melt-quenched amorphous InGaZnO4 (quench rate 270 K/ps), O atom (bonded to 1 In, 2 Ga and 1 Zn at 1.89 to 2.24 Å), undefected host, quenched structure no. 2
functional: r²SCAN with semicore states
remark: such values missed their lab check; a learned potential made the glass
quadrupole coupling C_Q of ¹⁷O: 1.78 MHz